Al0.75Sc0.25N (zinc blende, compensating vacancies: 2.08% of cation sites, 2.08% of N sites) (stress-free, one quasi-random Al35Sc12N47 cell) was studied in r2SCAN+rVV10, where its average AIM (Bader) charge of Al equals 2.48 e, its average AIM (Bader) charge of Sc equals 1.87 e and its average AIM (Bader) charge of N equals -2.32 e.
Within r2SCAN+rVV10, tetragonal (P42/nmc) Hf0.5Zr0.5O2 co-doped with 6.25 at.% Al and 6.25 at.% P (cation basis) (stress-free, one quasi-random Hf14Zr14Al2P2O64 cell) (remark: the tetragonal cell is distorted, and is tetragonal only on average) is found to have an average AIM (Bader) charge of Al of 2.59 e, an average AIM (Bader) charge of Hf of 2.73 e, an average AIM (Bader) charge of Zr of 2.70 e, an average AIM (Bader) charge of P of 3.87 e and an average AIM (Bader) charge of O of -1.39 e.
Within r2SCAN+rVV10, Al0.75Sc0.25N with dual cation substitution by Mg (4.17%) and Hf (4.17%) in the layered-hexagonal (h-BN-type) phase, layers held planar (stress-free, one quasi-random Al32Sc12Hf2Mg2N48 cell) is found to have an average AIM (Bader) charge of Al of 2.51 e, an average AIM (Bader) charge of Hf of 2.35 e, an average AIM (Bader) charge of Sc of 1.88 e, an average AIM (Bader) charge of Mg of 1.70 e and an average AIM (Bader) charge of N of -2.31 e.